DFT results

crystal  symmetry  system  functional  remark  result
Mg2Zn2S3Se  #156  -  PET-OMat-S (machine-learned potential)  without LO-TO splitting  ω_max(Γ) 385 cm⁻¹
ordered AlP0.25As0.75  #8  on the lattice of Ga4PAs3  rSCAN  doubtful  electron effective mass 0.32 m_e